crystal  system  functional  remark  result
Pca2₁ HfO2 with 3.12% Be on cation sites, compensated by vacancies on 1.56% of O sites  film orientation (001), biaxial strain +2%, one Hf31BeO63 SQS, switching path: uniform, via Pbcm, oxygen through the cation planes  HSE06 on r2SCAN+rVV10 geometries  -  calculated band gap (at the transition state) 4.7 eV
AlN with 6.25% cation-site Zr doping compensated by 2.08% cation-site vacancies in the layered-hexagonal (h-BN-type) phase, layers held planar  pinned to the wurtzite polymorph's (0001) surface mesh, biaxial in-plane strain of -2%, cation disorder from a single Al44Zr3N48 SQS  PBEsol  the same calculation in HSE06 missed its lab check  calculated band gap (counting any defect levels) 2.4 eV
rutile TiO2 with 2 In_Ti and 1 V_O per 24-f.u. cell  most stable of the configurations tested, unstressed, P1 space group  HSE06 on r2SCAN+rVV10 geometries  not checked against measurements; the rutile cell can't hold a distortion that may lower it  calculated band gap 3.7 eV
rock salt ZnO with Na on 8.33% of the cation sites and Ga on 8.33% of the cation sites  stress-free, one quasi-random Zn40Na4Ga4O48 cell  HSE06 on r2SCAN+rVV10 geometries  this method missed its lab check  calculated band gap (counting any defect levels) 2.8 eV